Relaxed structures from a DFT study of NH adsorbed on Al/Cu-terminated θ-CuAl2(101)

They can include metastable forms and reference structures, such as a clean host or a free molecule. Learned potentials proposed many of the starting structures, and made any amorphous part.

A slab (Al48Cu24HN), relaxed in rev-vdW-DF2 with the first 30 atoms held:
74
Lattice="12.0884 0 0 -3.0221 11.6434 0 0 0 22.5" pbc="T T F"
Al 3.979 2.763 6
Al 10.023 2.763 6
Al 0.957 6.644 6
Al 7.001 6.644 6
Al -2.065 10.525 6
Al 3.979 10.525 6
Cu 0 1.254 6.348
Cu 6.044 1.254 6.348
Cu 3.022 5.135 6.348
Cu 9.066 5.135 6.348
Cu 0 9.016 6.348
Cu 6.044 9.016 6.348
Al 0.957 3.626 6.696
Al 7.001 3.626 6.696
Al 3.979 7.507 6.696
Al 10.023 7.507 6.696
Al 0.957 11.388 6.696
Al 7.001 11.388 6.696
Al 2.065 1.235 7.896
Al 8.11 1.235 7.896
Al -0.957 5.116 7.896
Al 5.088 5.116 7.896
Al 2.065 8.997 7.896
Al 8.11 8.997 7.896
Cu 3.022 3.607 8.244
Cu 9.066 3.607 8.244
Cu 0 7.488 8.244
Cu 6.044 7.488 8.244
Cu 3.022 11.369 8.244
Cu 9.066 11.369 8.244
Al 5.078 2.087 8.591
Al 11.117 2.087 8.581
Al 2.065 5.972 8.593
Al 8.086 5.97 8.59
Al -0.983 9.835 8.616
Al 5.075 9.842 8.598
Al 0.967 3.56 9.745
Al 7.017 3.571 9.747
Al 0.959 11.329 9.742
Al 10.024 7.443 9.765
Al 3.987 7.462 9.809
Al 7.01 11.341 9.75
Cu 3.019 2.034 10.144
Cu 9.062 2.052 10.138
Cu -0.01 5.93 10.137
Cu 3.02 9.801 10.133
Cu 6.027 5.931 10.152
Cu 9.013 9.802 10.169
Al 0.994 0.484 10.513
Al 7.036 0.478 10.484
Al 4.008 4.35 10.476
Al 10.032 4.388 10.497
Al 0.975 8.287 10.518
Al 6.819 8.315 10.62
Al 11.127 2.01 11.628
Al 2.03 5.83 11.607
Al 8.063 5.889 11.627
Al 5.041 1.987 11.682
Al -0.957 9.78 11.694
Cu 9.137 0.487 12.031
Cu 0.018 4.318 12.024
Cu 6.083 4.273 12.017
Cu 9.06 8.202 12.03
Al 4.871 9.935 12.017
Cu 3.052 0.43 12.053
Cu 2.986 8.085 12.105
Al 1.686 2.542 12.337
Al 7.739 2.527 12.338
Al -1.369 6.41 12.339
Al 2.035 10.748 12.324
Al 4.656 6.281 12.365
Al 7.665 10.293 12.362
N 3.37 9.789 13.199
H 3.448 9.667 14.214

A slab (Al48Cu24HN), relaxed in rev-vdW-DF2 with the first 30 atoms held:
74
Lattice="12.0884 0 0 -3.0221 11.6434 0 0 0 22.5" pbc="T T F"
Al 3.979 2.763 6
Al 10.023 2.763 6
Al 0.957 6.644 6
Al 7.001 6.644 6
Al -2.065 10.525 6
Al 3.979 10.525 6
Cu 0 1.254 6.348
Cu 6.044 1.254 6.348
Cu 3.022 5.135 6.348
Cu 9.066 5.135 6.348
Cu 0 9.016 6.348
Cu 6.044 9.016 6.348
Al 0.957 3.626 6.696
Al 7.001 3.626 6.696
Al 3.979 7.507 6.696
Al 10.023 7.507 6.696
Al 0.957 11.388 6.696
Al 7.001 11.388 6.696
Al 2.065 1.235 7.896
Al 8.11 1.235 7.896
Al -0.957 5.116 7.896
Al 5.088 5.116 7.896
Al 2.065 8.997 7.896
Al 8.11 8.997 7.896
Cu 3.022 3.607 8.244
Cu 9.066 3.607 8.244
Cu 0 7.488 8.244
Cu 6.044 7.488 8.244
Cu 3.022 11.369 8.244
Cu 9.066 11.369 8.244
Al 5.075 2.099 8.574
Al 11.112 2.093 8.576
Al 2.031 5.942 8.569
Al 8.093 5.969 8.581
Al -0.971 9.848 8.59
Al 5.054 9.843 8.609
Al 0.956 3.574 9.738
Al 7.015 3.564 9.748
Al 3.99 7.414 9.726
Al 0.948 11.373 9.737
Al 10.027 7.444 9.78
Al 7.023 11.327 9.758
Cu 9.058 2.038 10.138
Cu 3.007 2.069 10.127
Cu 6.019 5.908 10.135
Cu 9.066 9.788 10.139
Cu -0.03 5.928 10.17
Cu 2.959 9.795 10.178
Al 0.982 0.536 10.476
Al 7.007 0.512 10.479
Al 4.018 4.346 10.478
Al 10.017 4.358 10.477
Al 6.97 8.253 10.502
Al 1.011 8.173 10.572
Al 11.096 1.998 11.636
Al 2.063 5.806 11.611
Al 8 5.817 11.635
Al 5.042 1.96 11.667
Al 5.039 9.825 11.658
Al -1.286 9.968 11.938
Cu 9.109 0.437 12.025
Cu 3.016 0.513 12.03
Cu 6.057 4.247 12.021
Cu 0.004 4.307 12.034
Cu 3.222 8.142 11.994
Cu 8.997 8.148 12.036
N 0.289 8.949 12.194
Al 7.712 2.495 12.336
Al 1.684 2.581 12.338
Al 1.638 10.365 12.309
Al -1.548 6.239 12.368
Al 4.707 6.289 12.379
Al 7.706 10.279 12.361
H 0.235 8.244 12.94

A slab (Al48Cu24HN), relaxed in rev-vdW-DF2 with the first 30 atoms held:
74
Lattice="12.0884 0 0 -3.0221 11.6434 0 0 0 22.5" pbc="T T F"
Al 3.979 2.763 6
Al 10.023 2.763 6
Al 0.957 6.644 6
Al 7.001 6.644 6
Al -2.065 10.525 6
Al 3.979 10.525 6
Cu 0 1.254 6.348
Cu 6.044 1.254 6.348
Cu 3.022 5.135 6.348
Cu 9.066 5.135 6.348
Cu 0 9.016 6.348
Cu 6.044 9.016 6.348
Al 0.957 3.626 6.696
Al 7.001 3.626 6.696
Al 3.979 7.507 6.696
Al 10.023 7.507 6.696
Al 0.957 11.388 6.696
Al 7.001 11.388 6.696
Al 2.065 1.235 7.896
Al 8.11 1.235 7.896
Al -0.957 5.116 7.896
Al 5.088 5.116 7.896
Al 2.065 8.997 7.896
Al 8.11 8.997 7.896
Cu 3.022 3.607 8.244
Cu 9.066 3.607 8.244
Cu 0 7.488 8.244
Cu 6.044 7.488 8.244
Cu 3.022 11.369 8.244
Cu 9.066 11.369 8.244
Al 5.072 2.084 8.588
Al 11.1 2.081 8.59
Al 2.042 5.953 8.595
Al 8.079 5.958 8.595
Al 5.067 9.84 8.599
Al -0.968 9.856 8.575
Al 10.03 7.439 9.748
Al 0.973 11.328 9.748
Al 7.012 11.331 9.731
Al 0.956 3.566 9.752
Al 7.001 3.569 9.763
Al 3.971 7.447 9.753
Cu 3.001 2.046 10.137
Cu -0.035 5.912 10.142
Cu 9.08 9.804 10.124
Cu 9.027 2.01 10.157
Cu 6.02 5.944 10.159
Cu 3.047 9.783 10.188
Al 0.945 0.513 10.494
Al 10.009 4.348 10.51
Al 3.992 4.375 10.521
Al 0.947 8.245 10.527
Al 7.026 8.294 10.459
Al 7.004 0.423 10.558
Al 5.037 1.99 11.636
Al -1.003 9.79 11.642
Al 11.06 1.967 11.668
Al 2.003 5.818 11.651
Al 8.056 5.871 11.662
Al 5.084 9.64 11.874
Cu 9.067 0.365 12.046
Cu 3.006 0.454 12.023
Cu -0.018 4.282 12.028
Cu 6.059 4.303 12.048
Cu 9.092 8.186 12.015
Cu 2.856 8.141 12.082
Al 1.653 2.534 12.341
Al 7.694 2.492 12.338
Al -1.376 6.375 12.34
Al 4.854 6.474 12.33
Al 1.641 10.349 12.314
Al 7.806 10.347 12.292
N 4.681 8.195 13.052
H 4.612 8.332 14.065
